First-principles data

* WVHf<sub>3</sub>C<sub>5</sub> (space group R3m), on the lattice of Ti3VWC5: DFT (PBEsol) mean density of states in a window of roughly ±0.2 eV centred on E<sub>F</sub> 0.283 states/eV per atom
* ReWV<sub>2</sub>Zr<sub>2</sub> (space group C2/m), +1.5% shear strain between [010] and [100]: PW91 mean density of states in a window of roughly ±0.2 eV centred on E<sub>F</sub> 0.809 states/eV per atom
* TiHfGe<sub>2</sub> (space group Pmma), -3.6% uniaxial strain along [001], other dimensions held: TPSS mean density of states in a window of roughly ±0.2 eV centred on E<sub>F</sub> 0.469 states/eV per atom
* AlAgNCl (space group R3m): vdW-DF-cx mean density of states in a window of roughly ±0.2 eV centred on E<sub>F</sub> 0.463 states/eV per atom
* TiHfGe2Si2 (space group C2), on the lattice of TiTaGe2Si2: DFT (PBEsol) mean density of states in a window of roughly ±0.2 eV centred on E<sub>F</sub> 0.331 states/eV per atom
* TiZrN<sub>2</sub> (space group R-3m): DFT (PBEsol) mean density of states in a window of roughly ±0.2 eV centred on E<sub>F</sub> 0.346 states/eV per atom
* Al<sub>2</sub>Ti<sub>5</sub>C<sub>3</sub> (space group R-3m), -3% biaxial strain in the (0001) plane: DFT-LDA mean density of states in a window of roughly ±0.2 eV centred on E<sub>F</sub> 0.371 states/eV per atom
* Nb<sub>2</sub>C (space group R-3m): DFT (PBEsol) mean density of states in a window of roughly ±0.2 eV centred on E<sub>F</sub> 0.716 states/eV per atom, Fermi velocity averaged over the Fermi surface 3.729 10⁵ m/s
* Hf2Ta3N5 (space group R-3m): DFT (PBEsol) (remark: doubtful) mean density of states in a window of roughly ±0.2 eV centred on E<sub>F</sub> 0.361 states/eV per atom
* NiB (space group P63/mmc): RPBE mean density of states in a window of roughly ±0.2 eV centred on E<sub>F</sub> 0.565 states/eV per atom, Fermi velocity averaged over the Fermi surface 3.737 10⁵ m/s
* δ-Ga<sub>3</sub>Ni<sub>5</sub>, +3% uniaxial strain along [100]: revTPSS mean density of states in a window of roughly ±0.2 eV centred on E<sub>F</sub> 0.455 states/eV per atom
* Pd (space group Fm-3m): r2SCAN meta-GGA mean density of states in a window of roughly ±0.2 eV centred on E<sub>F</sub> 2.073 states/eV per atom, Fermi velocity averaged over the Fermi surface 2.919 10⁵ m/s